Relaxed structures from a DFT study of these cases:
- C on O's site with added H near the interface of amorphous HfO2 on amorphous In3GaZn2O8
- C on O's site near the interface of amorphous HfO2 on amorphous In3GaZn2O8

They can include metastable forms and reference structures, such as a clean host or a free molecule. Learned potentials proposed many of the starting structures, and made any amorphous part.

A periodic cell (CGa10HHf40In30O159Zn20, charge +4, net moment 1 μB), relaxed in HSE06:
261
Lattice="11 0 0 0 11 0 0 0 26.6804" pbc="T T T"
O 4.375 5.79 0.333
In 1.719 9.247 0.275
O 5.061 0.013 0.521
Ga 0.825 4.076 0.737
O 3.482 8.295 0.724
In 9.641 1.823 0.93
O 10.499 5.387 0.89
Zn 5.039 1.868 1.095
O 0.424 7.772 1.111
O 7.032 5.325 1.399
Zn 6.91 7.408 1.413
O 7.438 9.672 1.464
O 8.869 7.366 1.569
In 9.622 9.406 1.776
O 0.599 2.594 1.899
O 1.943 5.075 1.934
O 0.704 10.199 1.912
In 1.885 0.937 1.954
In 4.828 9.534 1.967
In 3.647 6.542 2.09
Zn 7.212 0.42 2.266
In 8.895 5.272 2.312
O 9.248 0.415 2.443
O 3.55 2.144 2.436
Zn 5.894 4.143 2.36
Ga 0.739 6.457 2.399
O 6.433 2.294 2.451
O 9.177 3.217 2.73
O 5.375 7.645 2.742
O 3.102 10.411 2.962
Zn 3.011 3.826 3.223
O 2.117 7.339 3.304
O 4.59 5.05 3.418
O 5.748 10.725 3.537
O 10.499 5.948 3.639
In 1.535 9.236 3.719
Zn 4.197 0.869 3.856
Zn 7.751 2.468 3.868
O 10.267 9.11 3.893
In 10.988 3.372 3.951
O 7.912 5.655 4.202
O 0.67 1.295 4.297
In 9.945 0.142 4.468
In 5.749 6.602 4.585
In 9.216 7.399 4.599
O 1.827 3.984 4.716
O 8.001 0.698 4.832
O 7.261 8.1 4.882
In 6.602 9.942 5.266
O 3.504 1.312 5.551
O 7.018 3.124 5.574
O 9.768 3.676 5.605
O 3.829 6.942 5.733
Ga 8.068 4.663 5.789
O 1.832 9.308 5.803
In 2.558 5.303 6.105
In 1.538 1.094 6.219
O 6.298 5.513 6.239
O 4.766 9.71 6.438
O 10.62 0.045 6.514
O 9.883 7.851 6.516
Ga 3.345 8.496 6.572
Zn 5.442 3.606 6.742
In 7.627 1.474 6.763
Zn 0.211 9.183 6.915
Ga 4.3 0.433 6.975
O 7.474 10.423 7.107
O 5.618 1.62 7.432
O 3.749 4.226 7.369
O 0.981 5.491 7.418
O 8.752 5.217 7.496
In 10.573 3.938 7.566
O 2.733 0.321 7.923
O 0.79 2.222 7.907
Ga 9.124 6.977 7.883
O 8.987 2.31 8.024
Zn 6.219 6.154 7.978
O 2.831 8.113 8.36
In 10.25 0.637 8.535
O 7.499 7.558 8.633
O 6.216 4.199 8.664
Zn 1.381 6.673 8.897
In 6.974 9.618 8.901
O 0.383 9.769 8.871
Zn 2.139 2.005 9.289
O 10.381 7.017 9.253
Zn 5.527 1.507 9.44
In 4.23 4.486 9.381
In 7.985 3.627 9.474
In 2.476 9.887 9.477
O 5.199 10.562 9.527
O 5.176 6.515 9.611
O 8.915 10.116 9.635
O 9.984 4.235 9.825
O 3.952 2.507 9.88
O 7.234 1.852 10.207
O 2.611 5.612 10.192
Ga 10.421 8.803 10.219
O 10.213 1.295 10.53
O 2.204 0.532 10.684
In 3.61 7.365 10.681
Ga 9.759 5.936 10.753
In 6.86 7.118 10.772
O 1.33 7.964 10.75
O 7.915 5.358 11.021
O 6.662 9.112 11.135
In 8.377 0.494 11.16
O 1.604 3.019 11.165
O 9.109 7.688 11.237
O 3.557 9.269 11.365
Ga 5.167 10.185 11.463
In 10.585 3.079 11.577
Zn 0.641 0.367 11.72
In 3.481 1.909 11.906
O 10.716 9.673 11.981
In 2.071 4.791 12.083
O 5.333 0.895 12.221
O 4.022 4.004 12.228
O 10.739 5.229 12.209
O 5.028 6.859 12.351
O 8.605 2.676 12.561
In 1.218 8.351 12.79
Zn 7.651 5.348 13.032
In 8.994 8.738 13.021
O 8.108 10.684 13.023
O 10.89 1.492 13.078
C 7.75 3.362 13.202
Ga 4.992 5.184 13.182
O 2.127 6.454 13.418
O 2.545 0.974 13.571
O 5.222 9.889 13.646
O 7.569 7.266 13.716
O 6.844 2.754 13.838
Zn 5.721 8.041 13.798
O 10.549 7.588 13.896
O 1.184 3.905 13.959
Hf 6.264 0.557 14.226
Zn 9.405 1.028 14.189
Hf 0.142 5.681 14.294
Zn 3.376 10.356 14.28
O 2.229 8.752 14.605
Hf 1.147 2.029 14.665
O 4.264 5.237 14.927
O 4.972 1.893 15.191
O 9.409 5.249 15.202
Hf 3.071 6.973 15.327
O 8.011 0.497 15.351
O 10.28 2.39 15.462
Zn 8 6.633 15.523
O 4.864 7.933 15.585
O 0.355 10.899 15.563
Hf 5.617 3.817 15.84
O 1.317 6.027 15.944
H 10.582 0.088 16.127
O 5.845 10.786 16.201
O 2.352 2.287 16.272
O 3.085 10.633 16.255
O 6.705 5.42 16.393
O 7.342 2.798 16.489
Hf 9.197 3.671 16.554
Hf 1.447 9.631 16.81
Hf 4.255 1.101 16.945
O 7.655 7.944 16.911
Hf 5.774 8.918 17.14
Hf 7.711 0.864 17.298
O 2.539 7.835 17.264
O 4.541 3.407 17.385
O 10.781 8.179 17.378
O 0.13 4.13 17.546
O 9.466 10.707 17.64
Hf 2.002 3.287 17.933
Hf 0.867 6.505 17.919
O 8.723 4.836 18.102
O 9.229 2.131 18.177
Hf 9.021 8.789 18.323
O 5.906 1.246 18.355
Hf 7.039 6.01 18.352
O 5.346 7.407 18.429
O 4.486 9.899 18.482
O 7.203 9.982 18.46
O 1.283 10.635 18.494
O 3.328 1.849 18.718
O 2.237 5.136 18.785
O 0.856 2.124 19.103
Hf 10.458 0.574 19.257
O 5.997 4.764 19.312
Hf 5.222 2.973 19.518
Hf 10.085 3.716 19.452
O 10.725 5.871 19.545
O 8.332 7.21 19.462
Hf 3.718 8.143 19.502
O 1.564 7.657 19.685
O 10.043 9.466 19.94
Hf 5.898 10.703 20.026
Hf 2.487 0.673 20.169
O 6.825 2.427 20.52
O 8.676 4.524 20.643
O 4.51 1.018 20.748
O 9.812 1.964 20.672
O 3.649 6.545 20.724
Hf 1.565 5.732 20.755
O 2.698 9.698 20.751
O 5.06 9.03 20.903
O 0.601 0.179 21.01
O 0.487 3.976 21.039
Hf 9.297 6.349 21.146
O 4.29 3.688 21.186
Hf 0.691 9.064 21.215
O 7.361 10.611 21.315
O 2.276 1.92 21.752
O 0.137 6.979 21.858
Hf 7.519 3.487 21.999
Hf 0.271 2.123 22.132
O 8.054 7.61 22.085
Hf 4.428 5.488 22.32
O 6.436 5.204 22.384
O 2.27 5.616 22.612
Hf 3.891 9.14 22.648
Hf 4.158 2.146 22.697
Hf 8.215 9.525 22.658
O 1.958 8.562 22.824
O 10.234 9.392 22.77
O 8.888 5.341 23.023
O 4.209 0.034 23.128
O 6.217 2.357 23.233
O 8.95 2.603 23.24
O 4.8 7.385 23.281
O 0.591 0.677 23.717
O 4.061 4.03 23.68
O 0.453 3.253 23.818
Hf 7.292 6.585 23.806
Hf 1.369 6.883 23.888
O 8.633 10.909 24.218
O 7.295 8.641 24.25
Hf 9.738 4.218 24.548
O 3.216 1.81 24.575
Hf 7.555 1.686 24.655
Hf 10.516 10.242 24.696
O 3.742 9.198 24.847
O 6.145 0.196 24.928
O 10.947 5.91 24.908
O 5.77 5.814 24.979
O 2.823 6.316 25.084
O 0.6 8.505 25.242
Hf 4.136 0.112 25.284
Hf 1.184 1.893 25.269
O 8.032 3.512 25.422
O 8.448 6.226 25.451
Hf 3.845 4.348 25.643
Hf 4.518 7.401 25.606
Hf 7.305 9.899 26.075
O 10.863 0.553 26.188
O 10.592 3.112 26.188
O 9.305 9.149 26.202
O 2.161 3.503 26.281
Zn 6.77 4.679 26.284
O 5.264 3.211 26.435
Hf 10.037 7.113 26.367
O 2.388 0.293 26.52
O 6.064 8.31 26.544
O 7.968 0.964 26.599

A periodic cell (CGa10HHf40In30O159Zn20, charge +3), relaxed in HSE06:
261
Lattice="11 0 0 0 11 0 0 0 26.6804" pbc="T T T"
O 4.364 5.783 0.334
In 1.716 9.25 0.282
O 5.056 0.014 0.524
Ga 0.82 4.08 0.74
O 3.48 8.29 0.722
In 9.631 1.827 0.94
O 10.496 5.391 0.896
Zn 5.05 1.876 1.095
O 0.414 7.777 1.109
O 7.023 5.316 1.408
Zn 6.903 7.404 1.419
O 7.438 9.673 1.464
O 8.86 7.364 1.557
In 9.618 9.405 1.788
O 0.587 2.597 1.894
O 0.701 10.202 1.918
In 1.876 0.942 1.966
O 1.935 5.068 1.951
In 4.831 9.528 1.97
In 3.652 6.531 2.099
Zn 7.212 0.413 2.286
In 8.889 5.28 2.324
O 3.545 2.154 2.417
Zn 5.916 4.139 2.412
Ga 0.735 6.463 2.398
O 9.239 0.417 2.461
O 6.426 2.286 2.484
O 9.162 3.22 2.734
O 5.375 7.638 2.75
O 3.104 10.412 2.952
Zn 3.012 3.821 3.25
O 2.118 7.346 3.285
O 4.59 5.045 3.434
O 5.761 10.714 3.542
O 10.495 5.961 3.643
In 1.542 9.238 3.732
Zn 4.219 0.874 3.822
Zn 7.763 2.449 3.908
O 10.264 9.108 3.892
In 10.983 3.386 3.952
O 7.899 5.662 4.206
O 0.661 1.308 4.278
In 9.948 0.137 4.493
In 5.749 6.604 4.62
In 9.223 7.402 4.64
O 1.83 3.966 4.747
O 8.009 0.69 4.89
O 7.264 8.105 4.889
In 6.615 9.948 5.297
O 3.486 1.347 5.488
O 7.04 3.116 5.606
O 9.778 3.694 5.601
O 3.833 6.922 5.728
Ga 8.071 4.67 5.798
O 1.847 9.247 5.798
In 1.532 1.214 6.207
In 2.569 5.286 6.15
O 6.295 5.506 6.274
O 4.743 9.719 6.381
O 10.67 0.059 6.512
O 9.882 7.92 6.533
Ga 3.361 8.47 6.582
In 7.617 1.47 6.847
Zn 5.462 3.608 6.769
Ga 4.268 0.441 6.894
Zn 0.27 9.192 6.95
O 7.437 10.418 7.162
O 5.578 1.609 7.394
O 3.771 4.219 7.407
O 8.774 5.295 7.442
O 0.991 5.524 7.437
In 10.55 3.986 7.589
O 2.725 0.374 7.877
O 0.82 2.29 7.904
Ga 9.125 7.037 7.903
O 9.044 2.33 8.014
Zn 6.332 6.108 8.047
O 2.881 8.124 8.381
In 10.294 0.619 8.523
O 6.282 4.151 8.709
O 7.509 7.574 8.681
Zn 1.384 6.682 8.948
O 0.466 9.768 8.88
In 6.971 9.635 8.977
Zn 2.157 2.043 9.298
O 10.375 7.016 9.266
Zn 5.435 1.406 9.4
In 4.283 4.501 9.415
In 2.588 9.945 9.453
O 5.04 10.467 9.528
In 7.985 3.474 9.594
O 8.984 10.06 9.634
O 5.222 6.49 9.655
O 9.961 4.249 9.795
O 7.268 1.509 9.878
O 3.984 2.526 9.898
O 2.645 5.615 10.199
Ga 10.473 8.793 10.229
O 10.32 1.26 10.485
O 2.255 0.564 10.687
In 3.638 7.372 10.69
Ga 9.726 5.935 10.774
O 1.3 7.903 10.762
In 6.866 7.111 10.896
O 7.903 5.335 11.076
O 6.628 9.139 11.119
In 8.469 0.462 11.157
O 1.657 3.051 11.168
O 9.113 7.691 11.261
O 3.492 9.258 11.443
In 10.649 3.087 11.498
Ga 5.118 10.181 11.501
Zn 0.698 0.385 11.753
In 3.512 1.953 11.932
O 8.546 2.659 11.925
O 10.757 9.692 11.997
In 2.112 4.832 12.106
O 5.35 0.912 12.206
O 10.767 5.225 12.191
O 4.025 4.025 12.295
O 4.98 6.871 12.377
In 1.256 8.374 12.785
C 7.991 3.138 12.987
In 9.02 8.732 13.049
O 8.15 10.672 13.03
O 10.811 1.53 13.073
Zn 7.514 5.065 13.076
Ga 5.115 5.162 13.236
O 2.107 6.479 13.446
O 2.499 0.98 13.557
O 5.2 9.906 13.63
O 7.388 2.324 13.722
O 7.546 7.393 13.735
Zn 5.695 8.046 13.807
O 10.577 7.605 13.907
O 1.177 3.924 13.963
Hf 6.314 0.527 14.219
Zn 9.441 0.893 14.283
Hf 0.111 5.701 14.271
Zn 3.363 10.375 14.278
Hf 1.11 2.068 14.642
O 2.207 8.79 14.642
O 4.194 5.271 14.987
O 5.06 1.982 15.116
O 9.369 5.26 15.177
Hf 3.049 6.966 15.33
O 8.024 0.339 15.431
O 10.264 2.374 15.489
Zn 7.938 6.659 15.467
O 4.833 7.966 15.599
O 0.274 10.861 15.56
Hf 5.576 3.91 15.838
O 1.276 6.047 15.946
H 10.549 0.047 16.191
O 2.346 2.328 16.234
O 5.777 10.814 16.184
O 3.055 10.704 16.255
O 7.331 2.807 16.439
O 6.7 5.452 16.421
Hf 9.164 3.691 16.521
Hf 1.453 9.64 16.781
Hf 4.26 1.179 16.876
O 7.638 7.943 16.936
Hf 5.761 8.933 17.135
Hf 7.705 0.888 17.311
O 2.519 7.844 17.287
O 4.505 3.433 17.376
O 10.762 8.189 17.387
O 0.116 4.145 17.538
O 9.464 10.719 17.667
Hf 1.988 3.303 17.912
Hf 0.845 6.516 17.912
O 8.712 4.836 18.098
O 9.207 2.147 18.18
O 5.878 1.269 18.334
Hf 9.011 8.801 18.318
Hf 7.039 6.032 18.362
O 5.338 7.414 18.429
O 4.476 9.885 18.494
O 7.189 10.013 18.454
O 1.271 10.641 18.485
O 3.313 1.853 18.685
O 2.222 5.142 18.784
O 0.844 2.138 19.091
Hf 10.454 0.581 19.259
O 5.987 4.767 19.301
Hf 10.07 3.724 19.434
Hf 5.205 2.98 19.505
O 10.712 5.875 19.548
O 8.332 7.224 19.475
Hf 3.701 8.146 19.489
O 1.546 7.661 19.7
O 10.032 9.471 19.951
Hf 5.878 10.704 20.015
Hf 2.478 0.676 20.139
O 6.808 2.428 20.511
O 8.664 4.529 20.641
O 4.494 1.025 20.733
O 9.804 1.972 20.673
O 3.64 6.546 20.721
O 2.688 9.705 20.746
Hf 1.553 5.736 20.75
O 5.05 9.033 20.905
O 0.599 0.186 21.006
O 0.474 3.982 21.037
Hf 9.291 6.351 21.148
O 4.281 3.692 21.182
Hf 0.683 9.07 21.209
O 7.337 10.608 21.316
O 2.27 1.925 21.735
O 0.127 6.981 21.868
Hf 7.507 3.486 21.99
Hf 0.271 2.131 22.121
O 8.046 7.612 22.091
Hf 4.417 5.492 22.313
O 6.426 5.205 22.384
O 2.261 5.621 22.61
Hf 3.885 9.144 22.642
Hf 4.144 2.147 22.688
Hf 8.204 9.529 22.656
O 1.952 8.566 22.823
O 10.224 9.399 22.773
O 8.877 5.344 23.026
O 4.201 0.038 23.125
O 6.203 2.358 23.229
O 8.929 2.608 23.242
O 4.794 7.386 23.28
O 0.582 0.681 23.717
O 4.049 4.032 23.674
O 0.438 3.255 23.816
Hf 7.282 6.587 23.806
Hf 1.359 6.888 23.884
O 8.621 10.915 24.219
O 7.285 8.645 24.252
Hf 9.726 4.221 24.548
O 3.202 1.813 24.569
Hf 7.541 1.694 24.657
Hf 10.507 10.246 24.696
O 3.742 9.203 24.847
O 6.136 0.199 24.93
O 10.938 5.913 24.908
O 5.761 5.813 24.983
O 2.816 6.32 25.081
O 0.595 8.512 25.242
Hf 4.127 0.117 25.284
Hf 1.171 1.896 25.269
O 8.022 3.517 25.427
O 8.438 6.23 25.451
Hf 3.841 4.346 25.638
Hf 4.508 7.402 25.608
Hf 7.298 9.903 26.077
O 10.851 0.559 26.189
O 10.582 3.117 26.189
O 9.298 9.153 26.201
O 2.152 3.511 26.276
Zn 6.756 4.678 26.293
O 5.262 3.195 26.41
Hf 10.028 7.118 26.367
O 2.38 0.296 26.519
O 6.059 8.309 26.548
O 7.959 0.97 26.602

A periodic cell (CGa10HHf40In30O159Zn20, charge +3), relaxed in HSE06:
261
Lattice="11 0 0 0 11 0 0 0 26.6804" pbc="T T T"
O 4.375 5.791 0.33
In 1.721 9.25 0.272
O 5.065 0.011 0.515
Ga 0.826 4.08 0.736
O 3.486 8.299 0.72
In 9.636 1.825 0.936
O 10.503 5.394 0.89
Zn 5.069 1.866 1.101
O 0.421 7.782 1.106
O 7.039 5.319 1.407
Zn 6.912 7.404 1.411
O 7.436 9.686 1.47
O 8.867 7.372 1.56
In 9.625 9.412 1.782
In 1.902 0.94 1.948
O 0.612 2.593 1.897
O 1.949 5.081 1.928
O 0.711 10.207 1.908
In 4.842 9.538 1.972
In 3.657 6.543 2.092
Zn 7.222 0.406 2.335
In 8.906 5.28 2.323
O 3.57 2.14 2.441
Zn 5.919 4.141 2.394
Ga 0.746 6.466 2.393
O 9.254 0.419 2.459
O 6.455 2.293 2.466
O 9.192 3.221 2.732
O 5.382 7.645 2.74
O 3.11 10.412 2.956
Zn 3.026 3.826 3.218
O 2.124 7.352 3.29
O 4.601 5.054 3.422
O 10.505 5.977 3.635
O 5.752 10.716 3.565
In 1.538 9.246 3.72
Zn 4.195 0.859 3.878
Zn 7.777 2.477 3.892
O 10.272 9.117 3.892
In 0.009 3.357 3.957
O 7.921 5.66 4.206
O 0.679 1.288 4.313
In 9.952 0.139 4.497
In 5.759 6.617 4.599
In 9.227 7.407 4.617
O 1.842 4.004 4.7
O 8.006 0.697 4.856
O 7.274 8.117 4.865
In 6.614 9.945 5.316
O 3.502 1.295 5.571
O 7.054 3.132 5.592
O 9.8 3.702 5.6
O 3.833 6.957 5.708
Ga 8.094 4.676 5.802
O 1.834 9.32 5.798
In 2.574 5.311 6.104
In 1.545 1.073 6.249
O 6.325 5.538 6.253
O 4.769 9.712 6.431
O 10.623 0.045 6.54
O 9.898 7.861 6.524
Ga 3.347 8.502 6.572
Zn 5.476 3.616 6.747
In 7.64 1.47 6.803
Zn 0.23 9.185 6.945
Ga 4.306 0.425 7.006
O 7.501 10.417 7.157
O 3.776 4.232 7.348
O 5.626 1.622 7.418
O 1.008 5.5 7.421
O 8.785 5.229 7.497
In 10.609 3.943 7.576
O 2.74 0.293 7.948
O 0.83 2.226 7.92
Ga 9.154 6.986 7.905
O 9.042 2.33 7.997
Zn 6.279 6.166 8.009
O 2.826 8.112 8.337
In 10.254 0.649 8.574
O 6.254 4.198 8.649
O 7.544 7.559 8.668
Zn 1.41 6.675 8.92
O 0.38 9.772 8.889
In 7.037 9.622 8.986
Zn 2.161 1.982 9.322
O 10.42 7.035 9.26
Zn 5.571 1.5 9.443
In 4.259 4.492 9.357
In 8.027 3.625 9.475
In 2.476 9.854 9.515
O 5.223 10.563 9.515
O 5.205 6.498 9.629
O 10.031 4.245 9.814
O 8.942 10.168 9.753
O 3.993 2.513 9.871
O 7.317 1.801 10.101
O 2.644 5.59 10.195
Ga 10.401 8.825 10.241
O 10.306 1.332 10.542
O 2.237 0.519 10.714
In 3.646 7.335 10.732
Ga 9.792 5.93 10.759
O 1.394 7.964 10.753
In 6.86 7.058 10.874
O 7.94 5.314 11.036
O 6.647 9.059 11.125
O 1.671 3 11.205
O 9.126 7.664 11.228
In 8.464 0.583 11.326
O 3.587 9.258 11.361
Ga 5.188 10.171 11.443
In 10.669 3.107 11.595
Zn 0.658 0.373 11.747
In 3.572 1.913 11.899
O 10.747 9.656 12.001
In 2.136 4.79 12.109
O 5.395 0.862 12.202
O 10.888 5.31 12.156
O 4.038 3.975 12.321
O 5 6.806 12.371
O 8.822 3.427 12.671
C 8.192 2.299 12.789
In 1.219 8.315 12.795
Zn 7.512 4.906 12.995
In 8.99 8.629 13.041
O 10.802 1.438 13.147
O 8.128 10.507 13.141
Ga 5.148 5.112 13.217
O 2.129 6.428 13.463
O 2.633 0.961 13.55
O 7.272 2.299 13.637
O 5.215 9.861 13.637
O 7.521 7.308 13.714
Zn 5.704 8.015 13.787
O 10.569 7.56 13.93
O 1.074 3.813 13.956
Hf 6.348 0.456 14.237
Hf 0.149 5.635 14.277
Zn 3.407 10.309 14.284
Zn 9.675 0.425 14.447
Hf 1.207 1.887 14.601
O 2.226 8.746 14.608
O 4.271 5.265 14.962
O 5.07 1.954 15.137
O 9.375 5.207 15.141
Hf 3.061 6.966 15.347
Zn 7.936 6.64 15.442
O 0.413 10.94 15.39
O 8.058 0.363 15.46
O 4.849 7.941 15.595
O 10.311 2.302 15.699
Hf 5.571 3.861 15.835
O 1.304 6 15.95
O 2.356 2.319 16.23
O 5.796 10.797 16.199
O 3.061 10.673 16.25
O 7.308 2.769 16.444
O 6.811 5.352 16.42
H 10.393 1.702 16.451
Hf 9.039 3.788 16.576
Hf 1.328 9.736 16.677
Hf 4.243 1.155 16.881
O 7.616 7.91 16.934
Hf 5.744 8.928 17.135
Hf 7.692 0.864 17.331
O 2.497 7.848 17.272
O 4.509 3.441 17.381
O 10.731 8.19 17.35
O 0.083 4.169 17.543
O 9.425 10.706 17.721
Hf 1.961 3.318 17.89
Hf 0.852 6.546 17.898
O 9.208 2.152 18.159
O 8.693 4.839 18.161
O 5.859 1.255 18.342
Hf 8.994 8.787 18.323
Hf 6.992 6.055 18.364
O 5.306 7.395 18.413
O 1.232 10.681 18.445
O 4.462 9.883 18.489
O 7.16 9.976 18.461
O 3.294 1.868 18.679
O 2.214 5.144 18.778
O 0.821 2.157 19.076
Hf 10.445 0.563 19.267
O 5.975 4.769 19.307
Hf 10.093 3.719 19.445
Hf 5.189 2.976 19.501
O 8.3 7.208 19.478
Hf 3.657 8.154 19.462
O 10.711 5.886 19.551
O 1.531 7.667 19.694
O 10.029 9.434 19.958
Hf 5.862 10.692 20.017
Hf 2.466 0.679 20.124
O 6.8 2.434 20.503
O 4.481 1.027 20.724
O 9.804 1.968 20.673
O 8.688 4.516 20.666
Hf 1.55 5.738 20.743
O 3.627 6.559 20.713
O 2.674 9.707 20.726
O 5.034 9.027 20.893
O 0.592 0.179 21.001
O 0.484 3.979 21.041
Hf 9.289 6.351 21.147
O 4.271 3.693 21.178
Hf 0.677 9.063 21.214
O 7.332 10.607 21.309
O 2.262 1.918 21.728
O 0.127 6.979 21.874
Hf 7.498 3.486 21.984
Hf 0.266 2.128 22.123
O 8.045 7.616 22.088
Hf 4.413 5.495 22.301
O 6.425 5.209 22.377
O 2.262 5.621 22.606
Hf 3.886 9.139 22.633
Hf 4.14 2.147 22.681
Hf 8.202 9.532 22.653
O 1.955 8.565 22.82
O 10.223 9.399 22.775
O 8.879 5.358 23.035
O 4.205 0.034 23.115
O 6.199 2.356 23.225
O 8.929 2.614 23.237
O 4.796 7.386 23.275
O 0.582 0.682 23.714
O 4.053 4.036 23.67
O 0.438 3.256 23.815
Hf 7.283 6.593 23.804
Hf 1.362 6.885 23.881
O 8.625 10.921 24.21
O 7.286 8.651 24.25
Hf 9.726 4.225 24.545
Hf 7.545 1.697 24.65
O 3.203 1.81 24.558
Hf 10.505 10.248 24.694
O 3.744 9.204 24.843
O 6.139 0.203 24.923
O 10.941 5.914 24.909
O 5.765 5.815 24.981
O 2.82 6.323 25.08
O 0.594 8.513 25.238
Hf 4.133 0.118 25.274
Hf 1.175 1.898 25.265
O 8.024 3.521 25.424
O 8.438 6.239 25.455
Hf 3.848 4.352 25.635
Hf 4.515 7.407 25.605
Hf 7.297 9.915 26.082
O 10.86 0.56 26.187
O 10.587 3.119 26.191
O 9.298 9.16 26.202
O 2.159 3.509 26.271
Zn 6.762 4.684 26.292
O 5.261 3.202 26.423
Hf 10.031 7.12 26.365
O 2.39 0.299 26.514
O 6.066 8.312 26.547
O 7.97 0.972 26.588
